First-principles data

crystal	system	theory	remark	result
a free-standing (111) film of 2 cation layers cut from monoclinic (P21/c) Hf0.5Zr0.5O2	Hf and Zr in alternate planes, in-plane lattice relaxed, with areas as cut, bare	LDA on r2SCAN+rVV10 geometries	not checked against measurements; the film left that phase as it relaxed, and what it became depends on the search	excess energy per surface area (mean of both faces, relative to the crystal) 0.973 J/m²; energy relative to the bulk monoclinic (P21/c) phase 743.6 meV per cation; magnitude of the difference between its faces' vacuum levels 0.00 eV
a free-standing (010) film of 8 cation layers cut from non-polar orthorhombic (Pbcn) ZrO2	indexed on a 5.0 × 5.6 × 5.2 Å cell, bare	LDA on r2SCAN+rVV10 geometries	not checked against measurements; the Pbcn crystal isn't quite a minimum; the film left that phase as it relaxed, and what it became depends on the search	excess energy per surface area (mean of both faces, relative to the crystal) 1.069 J/m²; energy relative to the bulk monoclinic (P21/c) phase 415.6 meV per cation; magnitude of the difference between its faces' vacuum levels 0.00 eV
a free-standing (111) film of 3 cation layers cut from polar orthorhombic (Pca21) HfO2	polar axis c, in-plane lattice relaxed, with areas as cut, bare	PBEsol on r2SCAN+rVV10 geometries	not checked against measurements; includes the effect of the field from its faces' net charge	excess energy per surface area (mean of both faces, relative to the crystal) 1.278 J/m²; energy relative to the bulk monoclinic (P21/c) phase 657.2 meV per cation
isolated AlN(0001) slab of 7 cation planes built from the P6_3mc wurtzite phase	pristine surface	LDA on r2SCAN+rVV10 geometries	not checked against measurements; unsure, as the film's gap is nearly or fully closed in r2SCAN+rVV10; includes the effect of the field from its faces' net charge; it may have no barrier to the lower form; only metastable	excess energy per surface area (mean of both faces, relative to the crystal) 3.756 J/m²; energy relative to the bulk wurtzite (P63mc) phase 558.0 meV per cation